DFT results

Compound & Symmetry & Case & Functional & Remark & Enthalpy of formation [eV per atom] \\
\hline
GdSO4Cl & P21/c, no. 14 & - & PBE+U & - & -2.63 \\
Cu2CdO4 & R3m & - & DFT-PBEsol & doubtful: it includes the strain energy of another functional's geometry & -0.50 \\
K4ZnBiAs & R3m, no. 160 & - & PET-OMAD-S (machine-learned potential) & - & -0.38 \\
Cu3Au-type Pt3Mn & - & ferromagnetic & DFT-PBEsol & - & -0.33 \\
BaLaBi2Sb2 & Cm, no. 8 & - & AM05 & doubtful: it includes the strain energy of another functional's geometry & -0.60 \\
Mg2CdZnTe4 & Cm, no. 8 & - & DFT-PBE & - & -0.66 \\
ZrHf7Si8 & Pmmm & - & DFT-PBE & doubtful: it includes the strain energy of another functional's geometry & -0.48 \\
Sr3ZrTi2O9 & P4/mmm, no. 123 & - & DFT-r2SCAN & - & -3.51 \\
NbTi5C2N2 & C2, no. 5 & - & revTPSS & doubtful: it includes the strain energy of another functional's geometry & -1.14 \\
Li5NbO5 & C2/m & - & DFT-PBE & doubtful: it includes the strain energy of another functional's geometry & -2.26 \\
ZrSSe & P-3m1, no. 164 & - & DFT (LDA) & doubtful: it includes the strain energy of another functional's geometry & -1.52 \\
CuAsCl4 & C2/m, no. 12 & - & PBE+D3(BJ) & - & -0.56 \\